Simulation summary

DFT (r2SCAN) gives the (010) surface plane of Sc3As2S in Immm, No. 71 a specific surface energy of 0.70 J/m^2.
DFT (r2SCAN) predicts that Ta3SbSe6 in P6_322, No. 182 has a formation energy per atom of -0.74 eV per atom.
band alignment (HSE06, as a correction to r2SCAN+rVV10) predicts that the (112) surface plane of RbTlPdI4 in P4/mmm, No. 123 (against: TiO2) (remark: about 1.2 eV more on a face of like energy) has a HSE06 conduction band offset at the most stable surface relative to rutile TiO2 of 0.32 eV.
r2SCAN+rVV10 predicts that Cs3Nb9Sb7 in C2/m, No. 12 has a net spin moment of 0.00 μB per atom.
r2SCANh gives RhTa7Nb7ReO40 in P1 a bandgap calculated with spin–orbit coupling (SOC) of 2.22 eV, a crystallographic density D_x of 4.81 g/cm³ and an energy above the lowest-energy combination of other phases of 97 meV/atom.
hybrid DFT (HSE06) predicts that Rb2ZnSe2 in Ibam has a calculated direct gap E_g^dir of 3.20 eV and a bandgap calculated with spin–orbit coupling (SOC) of 3.08 eV.
DFT (r2SCAN) gives ZnH2 (zinc hydride) in I-42d, No. 122 a volume of 12.0 Å^3/atom.
r2SCAN+U predicts that Ac4Cu3WO12 in R-3c, No. 167 has a formation energy per atom of -2.60 eV per atom.
r2SCAN+rVV10 gives Hg6SiAs2Te2F6 in P3m1, No. 156 a modulus of elasticity in shear of 7 GPa and a tensile modulus of 18 GPa.
DFT (r2SCAN) gives the (211) surface of FeNiAl2 in P4/mmm an E_vac − E_F of 4.56 eV.
DFT (r2SCAN) gives Zn2GeO4 in P4122 a formation energy per atom of -1.75 eV per atom.
DFT (r2SCAN) gives ZnAl3 in Pm-3m, No. 221 a modulus of elasticity in shear of 34 GPa and a tensile modulus of 90 GPa.
DFT (r2SCAN) predicts that MgScGaTiO6 in P2/m, No. 10 has a volume of 11.5 Å^3/atom.
DFT (r2SCAN) predicts that the (1-20) surface plane of Ni4Pt7 in P-1, No. 2 has a specific surface energy of 1.71 J/m^2.
DFT (r2SCAN) gives TiTaNbC3 in Imm2, No. 44 a net spin moment of 0.00 μB per atom.
r2SCAN+rVV10 gives the (21-32) surface plane of Nb5Ge3C in P6_3/mcm, No. 193 an E_vac − E_F of 4.23 eV.
DFT (r2SCAN) predicts that Cu2Ni2VW3O16 in P2 has a calculated E_gap of 0.00 eV.
RPBE predicts that PbLu6Bi9Te24 in R3m, No. 160 (remark: on (0001)) has an EDL capacitance calculated with the RPBE functional of 11.8 μF/cm² and a RPBE potential of zero charge U_PZC of 0.60 V.
DFT (r2SCAN) predicts that Hf2N2Te in P4_2/nmc, No. 137 has a modulus of elasticity in shear of 48 GPa and a tensile modulus of 128 GPa.
DFT-PBEsol gives the (101) surface plane of YPd2Si in Pnma, No. 62 an E_vac − E_F of 3.16 eV.
r2SCAN+rVV10 predicts that PbTeO4 (lead tellurate) in C2/c, No. 15 has a bulk modulus B of 104 GPa.
hybrid DFT (HSE06) predicts that Lu2Se3 (lutetium(III) selenide) in Fddd, No. 70 has a calculated direct gap E_g^dir of 2.09 eV.
the study of adsorption in HSE06+D4 (starting from r2SCAN's structures) predicts that the (001) surface plane of Mg2Cr8Ir4Pd9Ag in P4/mmm, No. 123 has a HSE06+D4 adsorption energy of oxygen of 0.38 eV.
DFT (r2SCAN) predicts that the (010) surface plane of CoNi2N in Cmmm, No. 65 (slab: large) has an adsorption energy E_ads of O at the r2SCAN level of 1.38 eV.
DFT-PBEsol predicts that CaMg7O8 in Fm-3m, No. 225 has a volume of 9.9 Å^3/atom.
r2SCAN+D4 gives HAs3O8 in P1, No. 1 a crystallographic density D_x of 3.99 g/cm³ and an energy above the lowest-energy combination of other phases of 29 meV/atom.
DFT-PBEsol predicts that BaGa2Si4Te12 in I422, No. 97 has a net spin moment of 0.00 μB per atom.
DFT (r2SCAN) predicts that Ca3CdO4 in C2/m, No. 12 has a modulus of elasticity in shear of 71 GPa and a tensile modulus of 179 GPa.
the study of doping limits (r2SCAN, against HSE06's band edges) gives Tb3Au3Sb4 in I-43d an E_CBM − E_pin for n-type doping of -0.21 eV and a p-type Fermi-level pinning energy above the valence-band maximum of -0.34 eV.
DFT (r2SCAN) gives the (110) surface of IrSn2 in Fm-3m a specific surface energy of 0.97 J/m^2.
a calculation of effective masses (r2SCAN on HSE06's structure, without spin-orbit coupling) gives wurtzite-derived BeCN2 a conduction-band density of states effective mass of 1.05 mₑ, a m*_DOS,h of 0.90 mₑ, a direction-averaged hole mass of 0.76 mₑ, a minimum interband spacing to the next-higher band over near-edge electron states of 0.55 eV, a m*_e along the lightest axis of 0.43 mₑ and a heaviest principal electron mass of 1.03 mₑ.
DFT (r2SCAN) predicts that Sc2TaC2Br in P63/mmc has a volume of 14.6 Å^3/atom.